First-principles data

At the HSE level, Ca3Zn in #221 shows an electronic density of states near the Fermi level (within about 0.2 eV) of 0.825 states/eV per atom.
According to DFT-LDA, Sc3As2 in #166 (remark: without LO-TO splitting) has a highest Γ-point phonon frequency of 273 cm^-1.
According to evGW0@r2SCAN, Ba3SSe2 in #164 has a calculated direct gap Eg,dir of 3.760 eV.
According to GGA-PBEsol, double perovskite Sr2AlTaO6 (-2.4% uniaxial deformation along [001]) has a frequency of the lowest Γ-point optical mode (negative values denote imaginary frequencies) of -75.32 cm^-1.
At the vdW-DF3-opt2 level, CsRb2Na3As2 in #166 shows a V/N of 37 Å^3/atom.
According to SevenNet-l3i5 (machine-learned potential), Ni5AlAs in #123 has a modulus of rigidity (Hill average) of 55.79 GPa, a Young's modulus (Voigt–Reuss–Hill average) of 151.8 GPa, a C11 of 236.0 GPa, a C12 of 146.1 GPa, a C13 of 163.5 GPa and a C33 of 214.1 GPa.
According to SevenNet-l3i5 (machine-learned potential), Nb2CuSn in #123 has a frequency of the lowest Γ-point optical mode (negative values denote imaginary frequencies) of 124.3 cm^-1.
At the r²SCAN level, TiZnGe in #187 (remark: without LO-TO splitting) shows a highest Γ-point phonon frequency of 258 cm^-1.
At the r²SCAN level, Au2Zn in #36 shows an electronic density of states near the Fermi level (within about 0.2 eV) of 0.268 states/eV per atom, a ħω_p (directional average) of 6.976 eV and a ρ0λ averaged over transport directions of 11.89 10⁻¹⁶ Ω m².
According to GGA-PBEsol, SrMgZnN2 in #107 has a frequency of the lowest Γ-point optical mode (negative values denote imaginary frequencies) of -178.4 cm^-1.
According to r2SCANh, HfSeS in #10 (remark: doubtful: it includes the strain energy of another functional's geometry) has a mixing enthalpy with respect to P-3m1 HfS2 and P-3m1 HfSe2 of 3.363 meV atom⁻¹.
According to PBEsol+DMFT, ordered Zr0.25Ti0.75Te2 in #166 (-0.5% uniaxial deformation along [1-100]) has a largest long-lived d-shell local moment in the paramagnetic state of 0.127 Bohr magnetons, a largest instantaneous d-shell magnetic moment of 1.535 Bohr magnetons and a ratio of the quasiparticle effective mass to the band mass of 1.132.